First-principles data

Calculations on the Ba2Sb2O2Se3 (31-1) surface [#12] (top layer O, then Se) with r2SCAN+rVV10 yield an azimuthally averaged tensile surface stress of 0.2 N/m. With r2SCAN with HSE06 band edges, we obtain for a S-for-O substitution (SO) in KC3O4N3 [#12] (site 8j at 0.19 0.25 0.69, in equilibrium with the phases into which the crystal would decompose) (remark: further charges may be stable) a defect formation energy ΔH_D,q (q = 0, E_F = E_V) of 0.37 eV and a defect formation energy ΔH_D,q (q = -1, E_F = E_V) of 2.13 eV. Calculations on the LaInF6 (100) surface [#225] (top layer F, then LaInF4, from the bulk band edges) with r2SCAN yield a conduction band minimum below the vacuum level of 3.90 eV. Calculations on the Cu2GaAlTe4 (110) surface [#82] (top layer CuAlTe2, then CuGaTe2, from the bulk band edges) with r2SCAN+rVV10 yield an IP of 4.91 eV. Calculations on Zn3P2S8 [#118] with r2SCAN yield a formation energy relative to the convex hull of 0.0 meV per atom, a cohesive energy of 3.26 eV atom⁻¹ and a calculated density of 3.06 g/cm3. Calculations on the TiCo2B4 (011) surface [#71] (top layer half a layer of Ti, then Co) with r2SCAN yield a surface energy per unit area of 3.76 J/m2. Calculations on the (110) surface of Ba2FeTaO6 [Fm-3m] (ending in half a plane of O over Ba2FeTaO2, from the bulk band edges) with r2SCAN+U yield a conduction band minimum below the vacuum level of 3.91 eV. With r2SCAN, we obtain for the Ti5N2 (100) surface [#15] (top layer half a layer of Ti, then Ti and N) a work function Φ of 3.89 eV.